Simulation summary

Within rVV10, SOCl2 [P21/m] (at 2 GPa) is found to have a volume of 21 Å³ per atom.
Within DFT-r2SCAN, titanium(IV) oxide [Pmmn] is found to have a static permittivity of 28. In experiments on TiO2 (phase not stated), the static permittivity is 90 (ceramic, typical value, at 60 Hz).
Sc₂GeSb₂Te₇ [P3̄m1] was studied in r²SCAN+rVV10, where its volume equals 31 Å³ per atom.
Within HSE06+D3(BJ), SnPt₂S₂Se₄ [C2/m] is found to have a lowest optical phonon at the zone centre (negative if imaginary) of 78.58 cm⁻¹.